Simulation summary

We ran r²SCAN on tetragonal Ca2Pt4AlSn3 (space group P-4m2, No. 115) and found that its ⟨q_Bader⟩(Ca) is 1.46 e, its ⟨q_Bader⟩(Pt) is -1.56 e, its ⟨q_Bader⟩(Al) is 1.75 e and its ⟨q_Bader⟩(Sn) is 0.53 e.
When rhombohedral K8AuI4Br3 (space group R-3m, No. 166) is calculated with r²SCAN+rVV10, the ⟨q_Bader⟩(K) is 0.83 e, the ⟨q_Bader⟩(Au) is -0.81 e, the ⟨q_Bader⟩(I) is -0.82 e and the ⟨q_Bader⟩(Br) is -0.85 e.
We ran r²SCAN+rVV10 on orthorhombic ordered BaTe0.8S0.2 (space group Immm, No. 71) and found that its ⟨q_Bader⟩(Ba) is 1.42 e, its ⟨q_Bader⟩(Te) is -1.40 e and its ⟨q_Bader⟩(S) is -1.49 e.
When orthorhombic Sr2MgNpS5 (space group Cmc2_1, No. 36) is calculated with r²SCAN, the ⟨q_Bader⟩(Sr) is 1.56 e, the ⟨q_Bader⟩(Mg) is 1.68 e, the ⟨q_Bader⟩(Np) is 2.04 e and the ⟨q_Bader⟩(S) is -1.37 e.
We ran r²SCAN on CoZnGe (space group P42/mmc) and found that its ⟨q_Bader⟩(Co) is -0.25 e, its ⟨q_Bader⟩(Zn) is 0.32 e and its ⟨q_Bader⟩(Ge) is -0.07 e.
We ran r²SCAN on tetragonal Sr2Eu2SnF10 (space group I4/mmm, No. 139) and found that its ⟨q_Bader⟩(Sr) is 1.72 e, its ⟨q_Bader⟩(Eu) is 1.75 e, its ⟨q_Bader⟩(Sn) is 1.61 e and its ⟨q_Bader⟩(F) is -0.85 e.
When orthorhombic Cs2ZnSn3Se8 (space group P2_12_12_1, No. 19) is calculated with r²SCAN+rVV10, the ⟨q_Bader⟩(Cs) is 0.82 e, the ⟨q_Bader⟩(Zn) is 0.79 e, the ⟨q_Bader⟩(Sn) is 1.26 e and the ⟨q_Bader⟩(Se) is -0.78 e.
When monoclinic SnGe2O6 (space group C2/c, No. 15) is calculated with r²SCAN, the ⟨q_Bader⟩(Sn) is 2.64 e, the ⟨q_Bader⟩(Ge) is 2.55 e and the ⟨q_Bader⟩(O) is -1.29 e.
We ran r²SCAN on orthorhombic Ni5Ga3 (space group Pbam, No. 55) and found that its ⟨q_Bader⟩(Ni) is -0.22 e and its ⟨q_Bader⟩(Ga) is 0.37 e.
When monoclinic PdPt2Ag6 (space group C2/m, No. 12) is calculated with r²SCAN, the ⟨q_Bader⟩(Pd) is -0.20 e, the ⟨q_Bader⟩(Pt) is -0.31 e and the ⟨q_Bader⟩(Ag) is 0.14 e.
When Li2MnSiO4 (space group Pnma) is calculated with r²SCAN+U, the ⟨q_Bader⟩(Li) is 0.89 e, the ⟨q_Bader⟩(Mn) is 1.49 e, the ⟨q_Bader⟩(Si) is 3.30 e and the ⟨q_Bader⟩(O) is -1.65 e.
We ran r²SCAN on cubic MoMnRhGe (space group F-43m, No. 216) and found that its ⟨q_Bader⟩(Mo) is 0.27 e, its ⟨q_Bader⟩(Mn) is 0.58 e, its ⟨q_Bader⟩(Rh) is -0.78 e and its ⟨q_Bader⟩(Ge) is -0.08 e.
We ran r²SCAN on monoclinic CsSc(CO3)2 (space group C2/c, No. 15) and found that its ⟨q_Bader⟩(Cs) is 0.90 e, its ⟨q_Bader⟩(Sc) is 2.22 e, its ⟨q_Bader⟩(C) is 2.38 e and its ⟨q_Bader⟩(O) is -1.31 e.
We ran r²SCAN+rVV10 on rhombohedral HfP2Se6 (space group R3, No. 146) and found that its ⟨q_Bader⟩(Hf) is 2.06 e, its ⟨q_Bader⟩(P) is 0.42 e and its ⟨q_Bader⟩(Se) is -0.48 e.
When Ni2O(BO3) (space group Pnma) is calculated with r²SCAN+U, the ⟨q_Bader⟩(Ni) is 1.43 e, the ⟨q_Bader⟩(B) is 2.41 e and the ⟨q_Bader⟩(O) is -1.32 e.
When Ca3MgCu (space group P21/m) is calculated with r²SCAN, the ⟨q_Bader⟩(Ca) is 1.18 e, the ⟨q_Bader⟩(Mg) is -2.05 e and the ⟨q_Bader⟩(Cu) is -1.48 e.